Simulation summary

Task: estimate the DFT-r2SCAN result for wurtzite GaN (-0.5% biaxial strain in the (0001) plane).
Answer: E(ε) − E(0) 0.881 meV atom⁻¹ and average of the two in-plane principal stresses (tension taken as positive) -2.350 GPa

Q: What does PET-OMat-S (machine-learned potential) give for SnGe2Si3N8 [C2/m] (+2.4% uniaxial strain along [100])?
A: The E(ε) − E(0) is 7.695 meV atom⁻¹ and the uniaxial stress (+ tensile, − compressive) is 10.01 GPa.

Q: What does GFN1-xTB (tight binding) give for Ge5Si3 [P3m1] (-0.8% uniaxial strain along [1-100])?
A: The E(ε) − E(0) is 0.505 meV atom⁻¹ and the uniaxial stress (+ tensile, − compressive) is -0.849 GPa.

Q: What does DFT-PBEsol give for GaAlPSb [P3m1] (+1% biaxial strain in the (0001) plane)?
A: The E(ε) − E(0) is 1.747 meV atom⁻¹ and the average of the two in-plane principal stresses (tension taken as positive) is 1.283 GPa.